Computed values

* gaseous Al(OiPr)2, name: diisopropoxoaluminium: binary-encounter-Bethe (BEB) theory on Hartree-Fock orbitals with an ωB97M-V threshold (remark: not checked against measurements) total ionisation cross section σ_ion for 50 eV electrons 19.7 Å², total ionisation cross section σ_ion for 70 eV electrons 21.2 Å², total ionisation cross section σ_ion for 100 eV electrons 20.8 Å², total ionisation cross section σ_ion for 200 eV electrons 16.8 Å², total ionisation cross section σ_ion for 500 eV electrons 9.92 Å², total ionisation cross section σ_ion for 1000 eV electrons 6.04 Å²
* gaseous Hf(EtCp)(NMe2), name: (dimethylamido)(ethylcyclopentadienyl)hafnium: binary-encounter-Bethe (BEB) theory on Hartree-Fock orbitals with an ωB97M-V threshold (remark: not checked against measurements; Hartree-Fock's electronic state may differ from DFT's; spin-contaminated) total ionisation cross section σ_ion for 50 eV electrons 28.4 Å², total ionisation cross section σ_ion for 70 eV electrons 29.6 Å², total ionisation cross section σ_ion for 100 eV electrons 28.5 Å², total ionisation cross section σ_ion for 200 eV electrons 22.3 Å², total ionisation cross section σ_ion for 500 eV electrons 12.9 Å², total ionisation cross section σ_ion for 1000 eV electrons 7.82 Å²
* gaseous Mn(O2CH), name: (formato)manganese: binary-encounter-Bethe (BEB) theory on Hartree-Fock orbitals with an ωB97M-V threshold (remark: not checked against measurements; Hartree-Fock's electronic state may differ from DFT's) total ionisation cross section σ_ion for 50 eV electrons 6.92 Å², total ionisation cross section σ_ion for 70 eV electrons 7.54 Å², total ionisation cross section σ_ion for 100 eV electrons 7.64 Å², total ionisation cross section σ_ion for 200 eV electrons 6.60 Å², total ionisation cross section σ_ion for 500 eV electrons 4.22 Å², total ionisation cross section σ_ion for 1000 eV electrons 2.66 Å²
* gaseous CuCp(CNMe), name: (cyclopentadienyl)(methyl isocyanide)copper: binary-encounter-Bethe (BEB) theory on Hartree-Fock orbitals with an ωB97M-V threshold (remark: not checked against measurements; Hartree-Fock's electronic state may differ from DFT's) total ionisation cross section σ_ion for 50 eV electrons 17.9 Å², total ionisation cross section σ_ion for 70 eV electrons 19.3 Å², total ionisation cross section σ_ion for 100 eV electrons 19.4 Å², total ionisation cross section σ_ion for 200 eV electrons 16.3 Å², total ionisation cross section σ_ion for 500 eV electrons 10.2 Å², total ionisation cross section σ_ion for 1000 eV electrons 6.41 Å²
* gaseous SiH2(vinyl), name: dihydrido(vinyl)silicon: binary-encounter-Bethe (BEB) theory on Hartree-Fock orbitals with an ωB97M-V threshold (remark: not checked against measurements) total ionisation cross section σ_ion for 50 eV electrons 8.82 Å², total ionisation cross section σ_ion for 70 eV electrons 9.02 Å², total ionisation cross section σ_ion for 100 eV electrons 8.52 Å², total ionisation cross section σ_ion for 200 eV electrons 6.46 Å², total ionisation cross section σ_ion for 500 eV electrons 3.66 Å², total ionisation cross section σ_ion for 1000 eV electrons 2.19 Å²
* gaseous InMe2(NHtBu), name: (tert-butylamido)dimethylindium: binary-encounter-Bethe (BEB) theory on Hartree-Fock orbitals with an ωB97M-V threshold (remark: not checked against measurements) total ionisation cross section σ_ion for 50 eV electrons 21.8 Å², total ionisation cross section σ_ion for 70 eV electrons 23.2 Å², total ionisation cross section σ_ion for 100 eV electrons 22.7 Å², total ionisation cross section σ_ion for 200 eV electrons 18.2 Å², total ionisation cross section σ_ion for 500 eV electrons 10.8 Å², total ionisation cross section σ_ion for 1000 eV electrons 6.59 Å²
* gaseous SiMe2(NMe2), name: (dimethylamido)dimethylsilicon: binary-encounter-Bethe (BEB) theory on Hartree-Fock orbitals with an ωB97M-V threshold (remark: not checked against measurements) total ionisation cross section σ_ion for 50 eV electrons 16.3 Å², total ionisation cross section σ_ion for 70 eV electrons 17.1 Å², total ionisation cross section σ_ion for 100 eV electrons 16.5 Å², total ionisation cross section σ_ion for 200 eV electrons 12.9 Å², total ionisation cross section σ_ion for 500 eV electrons 7.44 Å², total ionisation cross section σ_ion for 1000 eV electrons 4.48 Å²
* gaseous Zn(tBu)2, name: bis(tert-butyl)zinc: binary-encounter-Bethe (BEB) theory on Hartree-Fock orbitals with an ωB97M-V threshold (remark: not checked against measurements) total ionisation cross section σ_ion for 50 eV electrons 23.0 Å², total ionisation cross section σ_ion for 70 eV electrons 24.5 Å², total ionisation cross section σ_ion for 100 eV electrons 23.9 Å², total ionisation cross section σ_ion for 200 eV electrons 19.2 Å², total ionisation cross section σ_ion for 500 eV electrons 11.5 Å², total ionisation cross section σ_ion for 1000 eV electrons 7.09 Å²
* gaseous CBrI2, name: bromodiiodomethyl radical: binary-encounter-Bethe (BEB) theory on Hartree-Fock orbitals with an ωB97M-V threshold (remark: not checked against measurements) total ionisation cross section σ_ion for 50 eV electrons 15.6 Å², total ionisation cross section σ_ion for 70 eV electrons 15.6 Å², total ionisation cross section σ_ion for 100 eV electrons 14.4 Å², total ionisation cross section σ_ion for 200 eV electrons 10.6 Å², total ionisation cross section σ_ion for 500 eV electrons 5.88 Å², total ionisation cross section σ_ion for 1000 eV electrons 3.48 Å²
* gaseous WI, name: tungsten monoiodide: binary-encounter-Bethe (BEB) theory on Hartree-Fock orbitals with an ωB97M-V threshold (remark: not checked against measurements; its ionization threshold is unsure; Hartree-Fock's electronic state may differ from DFT's) total ionisation cross section σ_ion for 50 eV electrons 12.0 Å², total ionisation cross section σ_ion for 70 eV electrons 11.8 Å², total ionisation cross section σ_ion for 100 eV electrons 10.8 Å², total ionisation cross section σ_ion for 200 eV electrons 7.96 Å², total ionisation cross section σ_ion for 500 eV electrons 4.44 Å², total ionisation cross section σ_ion for 1000 eV electrons 2.64 Å²
* gaseous Ge(OEt), name: ethoxogermanium: binary-encounter-Bethe (BEB) theory on Hartree-Fock orbitals with an ωB97M-V threshold (remark: not checked against measurements) total ionisation cross section σ_ion for 50 eV electrons 10.1 Å², total ionisation cross section σ_ion for 70 eV electrons 10.5 Å², total ionisation cross section σ_ion for 100 eV electrons 10.1 Å², total ionisation cross section σ_ion for 200 eV electrons 7.94 Å², total ionisation cross section σ_ion for 500 eV electrons 4.62 Å², total ionisation cross section σ_ion for 1000 eV electrons 2.79 Å²
* gaseous RuH(CO)4, name: tetracarbonylhydridoruthenium: binary-encounter-Bethe (BEB) theory on Hartree-Fock orbitals with an ωB97M-V threshold (remark: not checked against measurements; Hartree-Fock's electronic state may differ from DFT's) total ionisation cross section σ_ion for 50 eV electrons 12.8 Å², total ionisation cross section σ_ion for 70 eV electrons 14.4 Å², total ionisation cross section σ_ion for 100 eV electrons 14.8 Å², total ionisation cross section σ_ion for 200 eV electrons 12.8 Å², total ionisation cross section σ_ion for 500 eV electrons 8.01 Å², total ionisation cross section σ_ion for 1000 eV electrons 4.99 Å²
* gaseous Ta(NtBu)(NEtMe)2, name: (tert-butylimido)bis(ethylmethylamido)tantalum: binary-encounter-Bethe (BEB) theory on Hartree-Fock orbitals with an ωB97M-V threshold (remark: not checked against measurements; Hartree-Fock's electronic state may differ from DFT's) total ionisation cross section σ_ion for 50 eV electrons 35.7 Å², total ionisation cross section σ_ion for 70 eV electrons 38.0 Å², total ionisation cross section σ_ion for 100 eV electrons 37.0 Å², total ionisation cross section σ_ion for 200 eV electrons 29.4 Å², total ionisation cross section σ_ion for 500 eV electrons 17.3 Å², total ionisation cross section σ_ion for 1000 eV electrons 10.5 Å²
* gaseous ZrEt, name: ethylzirconium: binary-encounter-Bethe (BEB) theory on Hartree-Fock orbitals with an ωB97M-V threshold (remark: not checked against measurements; Hartree-Fock's electronic state may differ from DFT's; a ground state's spin is unsure) total ionisation cross section σ_ion for 50 eV electrons 12.1 Å², total ionisation cross section σ_ion for 70 eV electrons 12.1 Å², total ionisation cross section σ_ion for 100 eV electrons 11.3 Å², total ionisation cross section σ_ion for 200 eV electrons 8.51 Å², total ionisation cross section σ_ion for 500 eV electrons 4.83 Å², total ionisation cross section σ_ion for 1000 eV electrons 2.90 Å²
* gaseous Rh(EtCp)(C2H4), name: (ethylcyclopentadienyl)(ethylene)rhodium: binary-encounter-Bethe (BEB) theory on Hartree-Fock orbitals with an ωB97M-V threshold (remark: not checked against measurements; Hartree-Fock's electronic state may differ from DFT's) total ionisation cross section σ_ion for 50 eV electrons 25.5 Å², total ionisation cross section σ_ion for 70 eV electrons 27.0 Å², total ionisation cross section σ_ion for 100 eV electrons 26.4 Å², total ionisation cross section σ_ion for 200 eV electrons 21.1 Å², total ionisation cross section σ_ion for 500 eV electrons 12.5 Å², total ionisation cross section σ_ion for 1000 eV electrons 7.58 Å²
* gaseous SnMe(NMe2)3, name: tris(dimethylamido)(methyl)tin: binary-encounter-Bethe (BEB) theory on Hartree-Fock orbitals with an ωB97M-V threshold (remark: not checked against measurements) total ionisation cross section σ_ion for 50 eV electrons 28.1 Å², total ionisation cross section σ_ion for 70 eV electrons 29.8 Å², total ionisation cross section σ_ion for 100 eV electrons 29.0 Å², total ionisation cross section σ_ion for 200 eV electrons 23.0 Å², total ionisation cross section σ_ion for 500 eV electrons 13.4 Å², total ionisation cross section σ_ion for 1000 eV electrons 8.12 Å²
* gaseous BH(NH2), name: amidohydridoboron: binary-encounter-Bethe (BEB) theory on Hartree-Fock orbitals with an ωB97M-V threshold (remark: not checked against measurements) total ionisation cross section σ_ion for 50 eV electrons 4.80 Å², total ionisation cross section σ_ion for 70 eV electrons 5.01 Å², total ionisation cross section σ_ion for 100 eV electrons 4.82 Å², total ionisation cross section σ_ion for 200 eV electrons 3.77 Å², total ionisation cross section σ_ion for 500 eV electrons 2.20 Å², total ionisation cross section σ_ion for 1000 eV electrons 1.33 Å²
* gaseous Ge(OH), name: hydroxogermanium: binary-encounter-Bethe (BEB) theory on Hartree-Fock orbitals with an ωB97M-V threshold (remark: not checked against measurements) total ionisation cross section σ_ion for 50 eV electrons 5.50 Å², total ionisation cross section σ_ion for 70 eV electrons 5.58 Å², total ionisation cross section σ_ion for 100 eV electrons 5.28 Å², total ionisation cross section σ_ion for 200 eV electrons 4.07 Å², total ionisation cross section σ_ion for 500 eV electrons 2.35 Å², total ionisation cross section σ_ion for 1000 eV electrons 1.42 Å²
* gaseous GeH2(NMe2), name: (dimethylamido)dihydridogermanium: binary-encounter-Bethe (BEB) theory on Hartree-Fock orbitals with an ωB97M-V threshold (remark: not checked against measurements) total ionisation cross section σ_ion for 50 eV electrons 11.5 Å², total ionisation cross section σ_ion for 70 eV electrons 12.0 Å², total ionisation cross section σ_ion for 100 eV electrons 11.5 Å², total ionisation cross section σ_ion for 200 eV electrons 8.92 Å², total ionisation cross section σ_ion for 500 eV electrons 5.13 Å², total ionisation cross section σ_ion for 1000 eV electrons 3.08 Å²
* gaseous Cr(CO)3, name: tricarbonylchromium: binary-encounter-Bethe (BEB) theory on Hartree-Fock orbitals with an ωB97M-V threshold (remark: not checked against measurements; Hartree-Fock's electronic state may differ from DFT's; a ground state's spin is unsure) total ionisation cross section σ_ion for 50 eV electrons 9.88 Å², total ionisation cross section σ_ion for 70 eV electrons 11.0 Å², total ionisation cross section σ_ion for 100 eV electrons 11.3 Å², total ionisation cross section σ_ion for 200 eV electrons 9.80 Å², total ionisation cross section σ_ion for 500 eV electrons 6.21 Å², total ionisation cross section σ_ion for 1000 eV electrons 3.90 Å²
* gaseous Sb(NMe2)2, name: bis(dimethylamido)antimony: binary-encounter-Bethe (BEB) theory on Hartree-Fock orbitals with an ωB97M-V threshold (remark: not checked against measurements) total ionisation cross section σ_ion for 50 eV electrons 19.2 Å², total ionisation cross section σ_ion for 70 eV electrons 20.1 Å², total ionisation cross section σ_ion for 100 eV electrons 19.4 Å², total ionisation cross section σ_ion for 200 eV electrons 15.1 Å², total ionisation cross section σ_ion for 500 eV electrons 8.76 Å², total ionisation cross section σ_ion for 1000 eV electrons 5.28 Å²
* gaseous BiS, name: bismuth monosulfide: binary-encounter-Bethe (BEB) theory on Hartree-Fock orbitals with an ωB97M-V threshold (remark: not checked against measurements) total ionisation cross section σ_ion for 50 eV electrons 8.97 Å², total ionisation cross section σ_ion for 70 eV electrons 8.68 Å², total ionisation cross section σ_ion for 100 eV electrons 7.83 Å², total ionisation cross section σ_ion for 200 eV electrons 5.58 Å², total ionisation cross section σ_ion for 500 eV electrons 3.02 Å², total ionisation cross section σ_ion for 1000 eV electrons 1.77 Å²
* gaseous InMe(dmp), name: (3-dimethylaminopropyl)(methyl)indium: binary-encounter-Bethe (BEB) theory on Hartree-Fock orbitals with an ωB97M-V threshold (remark: not checked against measurements) total ionisation cross section σ_ion for 50 eV electrons 21.4 Å², total ionisation cross section σ_ion for 70 eV electrons 22.7 Å², total ionisation cross section σ_ion for 100 eV electrons 22.1 Å², total ionisation cross section σ_ion for 200 eV electrons 17.6 Å², total ionisation cross section σ_ion for 500 eV electrons 10.5 Å², total ionisation cross section σ_ion for 1000 eV electrons 6.39 Å²
* gaseous Cu(PF3), name: (trifluorophosphine)copper: binary-encounter-Bethe (BEB) theory on Hartree-Fock orbitals with an ωB97M-V threshold (remark: not checked against measurements; Hartree-Fock's electronic state may differ from DFT's) total ionisation cross section σ_ion for 50 eV electrons 7.02 Å², total ionisation cross section σ_ion for 70 eV electrons 7.88 Å², total ionisation cross section σ_ion for 100 eV electrons 8.24 Å², total ionisation cross section σ_ion for 200 eV electrons 7.58 Å², total ionisation cross section σ_ion for 500 eV electrons 5.22 Å², total ionisation cross section σ_ion for 1000 eV electrons 3.42 Å²
* gaseous GaMe(NH3), name: ammine(methyl)gallium: binary-encounter-Bethe (BEB) theory on Hartree-Fock orbitals with an ωB97M-V threshold (remark: not checked against measurements) total ionisation cross section σ_ion for 50 eV electrons 9.82 Å², total ionisation cross section σ_ion for 70 eV electrons 10.1 Å², total ionisation cross section σ_ion for 100 eV electrons 9.69 Å², total ionisation cross section σ_ion for 200 eV electrons 7.65 Å², total ionisation cross section σ_ion for 500 eV electrons 4.61 Å², total ionisation cross section σ_ion for 1000 eV electrons 2.87 Å²
* gaseous Mo(CO)2(NO), name: dicarbonyl(nitrosyl)molybdenum: binary-encounter-Bethe (BEB) theory on Hartree-Fock orbitals with an ωB97M-V threshold (remark: not checked against measurements; its ionization threshold is unsure; Hartree-Fock's electronic state may differ from DFT's) total ionisation cross section σ_ion for 50 eV electrons 11.8 Å², total ionisation cross section σ_ion for 70 eV electrons 12.9 Å², total ionisation cross section σ_ion for 100 eV electrons 13.1 Å², total ionisation cross section σ_ion for 200 eV electrons 11.0 Å², total ionisation cross section σ_ion for 500 eV electrons 6.83 Å², total ionisation cross section σ_ion for 1000 eV electrons 4.24 Å²
* gaseous P(vinyl)2, name: divinylphosphorus: binary-encounter-Bethe (BEB) theory on Hartree-Fock orbitals with an ωB97M-V threshold (remark: not checked against measurements) total ionisation cross section σ_ion for 50 eV electrons 12.6 Å², total ionisation cross section σ_ion for 70 eV electrons 13.0 Å², total ionisation cross section σ_ion for 100 eV electrons 12.5 Å², total ionisation cross section σ_ion for 200 eV electrons 9.63 Å², total ionisation cross section σ_ion for 500 eV electrons 5.53 Å², total ionisation cross section σ_ion for 1000 eV electrons 3.33 Å²
* gaseous Ir(cod), name: (1,5-cyclooctadiene)iridium: binary-encounter-Bethe (BEB) theory on Hartree-Fock orbitals with an ωB97M-V threshold (remark: not checked against measurements; Hartree-Fock's electronic state may differ from DFT's) total ionisation cross section σ_ion for 50 eV electrons 25.6 Å², total ionisation cross section σ_ion for 70 eV electrons 26.8 Å², total ionisation cross section σ_ion for 100 eV electrons 26.0 Å², total ionisation cross section σ_ion for 200 eV electrons 20.5 Å², total ionisation cross section σ_ion for 500 eV electrons 12.0 Å², total ionisation cross section σ_ion for 1000 eV electrons 7.27 Å²
* gaseous Sn(NHMe)(NEtMe), name: (ethylmethylamido)(methylamido)tin: binary-encounter-Bethe (BEB) theory on Hartree-Fock orbitals with an ωB97M-V threshold (remark: not checked against measurements) total ionisation cross section σ_ion for 50 eV electrons 19.8 Å², total ionisation cross section σ_ion for 70 eV electrons 20.6 Å², total ionisation cross section σ_ion for 100 eV electrons 19.8 Å², total ionisation cross section σ_ion for 200 eV electrons 15.4 Å², total ionisation cross section σ_ion for 500 eV electrons 8.87 Å², total ionisation cross section σ_ion for 1000 eV electrons 5.34 Å²
* gaseous ZrBr2, name: zirconium dibromide: binary-encounter-Bethe (BEB) theory on Hartree-Fock orbitals with an ωB97M-V threshold (remark: not checked against measurements; its ionization threshold is unsure; Hartree-Fock's electronic state may differ from DFT's) total ionisation cross section σ_ion for 50 eV electrons 12.8 Å², total ionisation cross section σ_ion for 70 eV electrons 12.8 Å², total ionisation cross section σ_ion for 100 eV electrons 12.0 Å², total ionisation cross section σ_ion for 200 eV electrons 8.97 Å², total ionisation cross section σ_ion for 500 eV electrons 5.05 Å², total ionisation cross section σ_ion for 1000 eV electrons 3.01 Å²
* gaseous W(C2H4)(CO)5, name: pentacarbonyl(ethylene)tungsten: binary-encounter-Bethe (BEB) theory on Hartree-Fock orbitals with an ωB97M-V threshold (remark: not checked against measurements; its ionization threshold is unsure; Hartree-Fock's electronic state may differ from DFT's) total ionisation cross section σ_ion for 50 eV electrons 20.6 Å², total ionisation cross section σ_ion for 70 eV electrons 22.6 Å², total ionisation cross section σ_ion for 100 eV electrons 22.7 Å², total ionisation cross section σ_ion for 200 eV electrons 19.0 Å², total ionisation cross section σ_ion for 500 eV electrons 11.6 Å², total ionisation cross section σ_ion for 1000 eV electrons 7.17 Å²
* gaseous HfCp2F, name: bis(cyclopentadienyl)fluorohafnium: binary-encounter-Bethe (BEB) theory on Hartree-Fock orbitals with an ωB97M-V threshold (remark: not checked against measurements; Hartree-Fock's electronic state may differ from DFT's) total ionisation cross section σ_ion for 50 eV electrons 24.8 Å², total ionisation cross section σ_ion for 70 eV electrons 26.3 Å², total ionisation cross section σ_ion for 100 eV electrons 25.7 Å², total ionisation cross section σ_ion for 200 eV electrons 20.6 Å², total ionisation cross section σ_ion for 500 eV electrons 12.2 Å², total ionisation cross section σ_ion for 1000 eV electrons 7.42 Å²